Computed values

## reaction NiHBr⁺(g, rearranged) → NiBr(g) + H⁺(g)
ωB97M-V//ωB97X-D3(BJ) results
remark: not checked against measurements
dissociation energy (T = 0 K): 7.55 eV

## gas-phase dissociation HfCp(NMe2)2⁺ → HfCp(NMe2)⁺ (rearranged) + NMe2
ωB97M-V//ωB97X-D3(BJ) results
remark: not checked against measurements
dissociation energy (T = 0 K): 4.20 eV

## gas-phase elimination of atomic fluorine from SnF2Cl⁺ yielding SnFCl⁺
ωB97M-V//ωB97X-D3(BJ) results
remark: not checked against measurements
dissociation energy (T = 0 K): 3.64 eV

## the gas-phase dissociation AlMe(SiMe3)⁺ → Al(SiMe3) + CH3⁺
ωB97M-V//ωB97X-D3(BJ) results
remark: not checked against measurements
dissociation energy (T = 0 K): 6.36 eV

## the gas-phase dissociation RhO(OH)2⁻ → Rh(OH)2 + O⁻
ωB97M-V//ωB97X-D3(BJ) results
remark: not checked against measurements; unsure, as CCSD(T) disagrees; a ground state's spin is unsure
dissociation energy (T = 0 K): 4.23 eV

## the gas-phase dissociation POI⁺ → PI⁺ + O
ωB97M-V//ωB97X-D3(BJ) results
remark: not checked against measurements
dissociation energy (T = 0 K): 5.38 eV

## the gas-phase dissociation InMeCl2⁺ → InMeCl + Cl⁺
ωB97M-V//ωB97X-D3(BJ) results
remark: not checked against measurements
dissociation energy (T = 0 K): 7.07 eV

## loss of H⁺ from gas-phase AsH2⁺ leaving neutral AsH
ωB97M-V//ωB97X-D3(BJ) results
remark: not checked against measurements
dissociation energy (T = 0 K): 7.08 eV

## gas-phase dissociation HfCpMe2⁻ → HfMe2 + Cp⁻
ωB97M-V//ωB97X-D3(BJ) results
remark: not checked against measurements; the spin-orbit correction may lower a closed shell slightly too much
dissociation energy (T = 0 K): 2.90 eV

## gas-phase dissociation Mo(C4H6)⁺ → Mo⁺ + 1,3-C4H6, ligand: butadiene
ωB97M-V//ωB97X-D3(BJ) results
remark: not checked against measurements
dissociation energy (T = 0 K): 2.38 eV

## the gas-phase dissociation ClF3⁻ → ClF2⁻ + F
ωB97M-V//ωB97X-D3(BJ) results
remark: not checked against measurements
dissociation energy (T = 0 K): 0.84 eV

## gas-phase dissociation GeCl(OEt)⁻ → Ge(OEt) + Cl⁻
ωB97M-V//ωB97X-D3(BJ) results
remark: not checked against measurements
dissociation energy (T = 0 K): 1.51 eV

## loss of Cl⁺ from gas-phase TiCl2(OH)⁺ leaving neutral TiCl(OH)
ωB97M-V//ωB97X-D3(BJ) results
remark: not checked against measurements
dissociation energy (T = 0 K): 8.95 eV

## gas-phase dissociation Sn(iPr)(NMe2)2⁺ → Sn(NMe2)2⁺ + iPr
ωB97M-V//ωB97X-D3(BJ) results
remark: not checked against measurements
dissociation energy (T = 0 K): 1.79 eV

## removal of one neutral bromine atom from gaseous MnOBr2⁻ to leave MnOBr⁻
ωB97M-V//ωB97X-D3(BJ) results
remark: not checked against measurements; spin-contaminated
dissociation energy (T = 0 K): 3.11 eV

## gas-phase dissociation SiF4(PMe3)⁻ (in loosely held pieces) → SiF4⁻ + PMe3
ωB97M-V//ωB97X-D3(BJ) results
remark: not checked against measurements; the ion is at best metastable; a dipole-bound anion wouldn't show in this basis
dissociation energy (T = 0 K): 0.28 eV

## the gas-phase dissociation BCl2(OtBu)⁺ → BCl(OtBu) + Cl⁺
ωB97M-V//ωB97X-D3(BJ) results
remark: not checked against measurements
dissociation energy (T = 0 K): 8.03 eV

## H⁻ + Mo(CO)4 dissociation channel of isolated MoH(CO)4⁻
ωB97M-V//ωB97X-D3(BJ) results
remark: not checked against measurements
dissociation energy (T = 0 K): 3.82 eV

## the gas-phase dissociation ScS⁺ → Sc + S⁺
ωB97M-V//ωB97X-D3(BJ) results
remark: not checked against measurements
dissociation energy (T = 0 K): 8.41 eV

## removal of one neutral oxygen atom from gaseous OsOF4⁻ to leave OsF4⁻
ωB97M-V//ωB97X-D3(BJ) results
remark: not checked against measurements
dissociation energy (T = 0 K): 3.96 eV

## the gas-phase dissociation Fe(CO)4(CNMe)⁻ (in loosely held pieces) → Fe(CO)3(CNMe)⁻ + CO, CNMe: methyl isocyanide
ωB97M-V//ωB97X-D3(BJ) results
remark: not checked against measurements; the double hybrid and the other functionals disagree
dissociation energy (T = 0 K): 0.76 eV

## the gas-phase dissociation RhF(NH2)⁻ → RhF⁻ + NH2
ωB97M-V//ωB97X-D3(BJ) results
remark: not checked against measurements; a ground state's spin is unsure
dissociation energy (T = 0 K): 3.57 eV

## dissociation of gas-phase YI⁺ into Y⁺ and I
ωB97M-V//ωB97X-D3(BJ) results
remark: not checked against measurements; includes a large, rough spin-orbit shift; a ground state's spin is unsure; spin-contaminated
dissociation energy (T = 0 K): 3.24 eV

## gas-phase dissociation Mo(EtCp)(CO)2⁺ (rearranged) → Mo(EtCp)(CO)⁺ + CO
ωB97M-V//ωB97X-D3(BJ) results
remark: not checked against measurements; far from the other functionals; a ground state's spin is unsure
dissociation energy (T = 0 K): 1.55 eV